DFT results

- Sn$_{3}$Zn$_{2}$O$_{8}$ [#12]: r2SCAN calculated smallest direct gap 2.14 eV, calculated band gap with SOC 1.98 eV
- ScNaCl$_{4}$ [#60]: r2SCAN+rVV10 calculated smallest direct gap 4.27 eV
- double perovskite IrSm$_{2}$LiO$_{6}$: r2SCAN (remark: 4f levels left out) calculated smallest direct gap 0.32 eV, calculated band gap with SOC 0.35 eV
- TaRhO$_{4}$ [#109]: r2SCAN calculated smallest direct gap 1.36 eV, calculated band gap with SOC 1.32 eV